- ZrAuIn2 (space group P4/mmm): HSE elastic Debye temperature 262.7 K
- ordered In0.75Ga0.25P0.75Sb0.25 (space group Pmm2): MACE-MPA-0 (machine-learned potential) elastic Debye temperature 249.4 K
- YPtAuAg (space group I-4m2): HSE elastic Debye temperature 216.0 K
- NaAlH4 (space group Cmcm): GGA-PBEsol elastic Debye temperature 351.0 K
- Ag2CdSiSeTe3 (space group Cm): GGA-PBEsol elastic Debye temperature 173.9 K
- Ra3CaO4 (space group Cmmm): optPBE-vdW elastic Debye temperature 248.7 K
- YCd2AsO6 (space group R3): GGA-PBEsol elastic Debye temperature 474.5 K
- Mg2HgZn3S6 (space group P3m1): GGA-PBEsol elastic Debye temperature 284.1 K
- LuRhF6 (space group R-3): HSE (remark: doubtful: it relaxed to a cell whose proportions differ from the given one's by over 8%) elastic Debye temperature 268.0 K
- ordered Na0.5Li0.5AlTe2 (space group I-4): GGA-PBEsol elastic Debye temperature 152.5 K
- SrMg2BiSb (space group Cmcm): PBEsol+D3(BJ) elastic Debye temperature 163.0 K
- RbCd2BO3Cl2 (space group R32): GGA-PBEsol elastic Debye temperature 185.5 K
- SrLaAsS (space group R3m): vdW-DF-cx elastic Debye temperature 303.2 K
- Sr2CN2O (space group R-3m): GGA-PBEsol elastic Debye temperature 299.1 K
- Pb5S3Se2 (space group C2/m): GGA-PBEsol elastic Debye temperature 219.9 K
- IrPt (space group P4/nmm): GGA-PBEsol elastic Debye temperature 346.4 K
- ordered Cd0.5Mg0.5S0.25Se0.75 (space group Amm2): CAM-B3LYP elastic Debye temperature 245.3 K
- WIn2AsO8 (space group Cmmm): GGA-PBEsol elastic Debye temperature 483.8 K
- ordered InP0.8Sb0.2 (space group Imm2): PET-OMAD-S (machine-learned potential) elastic Debye temperature 254.9 K
- Zr4CN3 (space group Amm2): GGA-PBEsol elastic Debye temperature 544.9 K
- Mg2YAg (space group F-43m): GGA-PBEsol elastic Debye temperature 277.7 K
- Ca4PBiBrCl (space group P2/m): SevenNet-0+D3(BJ) (machine-learned potential) elastic Debye temperature 200.5 K
- MgZnGeS4 (space group I-4): GGA-PBEsol elastic Debye temperature 317.5 K
- In2Al2NSb3 (space group P3m1): HSE elastic Debye temperature 220.7 K
- ZrV3 (space group Fm-3m): GGA-PBEsol elastic Debye temperature 263.3 K
- MgLi2SiSe4 (space group Pmn21): HSE elastic Debye temperature 250.0 K
- YTaO4 (space group C2/m): GGA-PBEsol elastic Debye temperature 342.9 K
- NaCaP (space group P-62m): GGA-PBEsol elastic Debye temperature 440.7 K
- Mg2AgGaTe4 (space group I-42m): GGA-PBEsol elastic Debye temperature 178.6 K
- BaGeAs2O8 (space group C2/m): GGA-PBEsol elastic Debye temperature 403.7 K
- ordered Cs2AuSb0.5P0.5 (space group Amm2): PET-OMat-S (machine-learned potential) elastic Debye temperature 79.67 K
- TaNbMo2P4 (space group Pmm2): HSE elastic Debye temperature 565.2 K